First-principles data

Compound  Functional  Remark  Energy change per atom on transferring metal from its unstrained bulk to monolayer 1 (negative when it wets) [eV]  Formation energy per atom of monolayer 2 relative to the unstrained bulk metal [eV]  Formation energy per atom of monolayer 3 relative to the unstrained bulk metal [eV]  Areal energy cost of depositing the first monolayer from the bulk metal (negative if favorable) [J/m^2]  E$_b$(1 ML) = (E$_{slab}$ + N E$_{atom}$ − E$_{ML}$/slab)/N [eV]
pseudomorphic Ti film on Ta(110)  DFT-PBEsol  the same calculation in r2SCAN+rVV10 missed its lab check on wetting  -0.22  0.02  0.06  -0.47  6.05